First-principles data

[HSE06 hybrid DFT] NbCr2Se6 (space group C2/m), sheet, 2 layers: average DOS within approximately ±0.2 eV of the Fermi level = 0.225 states/eV per atom, spin polarization near EF = 35.14 %, largest local spin magnetic moment μ_spin = 3.032 μB
[vdW-DF3-opt2] Ti2C (dititanium carbide) (space group P-3m1), (11-20) surface, film thickness 9.1 Å: average DOS within approximately ±0.2 eV of the Fermi level = 1.013 states/eV per atom